Simulation summary

Crystal; Method; Remark; Result
cleavage of SiI₃CH₂CHCH₂* into CH₂CHCH₂* and SiI₃* on MnP-type RhSi(011) terminated by Si (axis convention b < a < c); harmonic transition-state theory on optB88-vdW//rev-vdW-DF2; "the same calculation in rev-vdW-DF2 missed its lab check on barriers; a reactant or product has no intact minimum"; "log10 of the forward rate constant in s⁻¹ at 200 °C 4.4; log10 of the forward rate constant in s⁻¹ at 300 °C 6.1; log10 of the forward rate constant in s⁻¹ at 400 °C 7.3; log10 of the probability of reaction per surface impingement from the gas at 300 °C -0.5"
Mo(C₂H₅)I₃* fragmentation step giving MoI₃* + C₂H₅* on an Mo(110) slab; harmonic transition-state theory on optB88-vdW//rev-vdW-DF2; "the same calculation in rev-vdW-DF2 missed its lab check on barriers; the barrier may be too low, as DFT didn't follow the whole path"; "log10 of the forward rate constant in s⁻¹ at 200 °C 9.5; log10 of the forward rate constant in s⁻¹ at 300 °C 10.1; log10 of the forward rate constant in s⁻¹ at 400 °C 10.5"
surface dissociation step CHNH* + * → HCN* + H* on Co/Si-terminated CoSi(100); harmonic transition-state theory on r²SCAN+rVV10//rev-vdW-DF2; "the same calculation in rev-vdW-DF2 missed its lab check on barriers; the slab's lower magnetic state isn't used"; "log10 of the forward rate constant in s⁻¹ at 200 °C -2.9; log10 of the forward rate constant in s⁻¹ at 300 °C -0.2; log10 of the forward rate constant in s⁻¹ at 400 °C 1.8; base-10 logarithm of the per-site reverse rate constant in s⁻¹ at 300 °C and unit coverages 2.6"
the reaction cyclo[C(CH3)(NCH3)N(CH3)Si]* → SiN(C(CH3)(NCH3))(CH3)* on Ir(111); harmonic transition-state theory on optB88-vdW//rev-vdW-DF2; the same calculation in rev-vdW-DF2 missed its lab check on barriers; "log10 of the forward rate constant in s⁻¹ at 200 °C 8.7; log10 of the forward rate constant in s⁻¹ at 300 °C 9.4; log10 of the forward rate constant in s⁻¹ at 400 °C 9.9; log10(k_−1/s⁻¹), reverse step, T = 300 °C 6.6"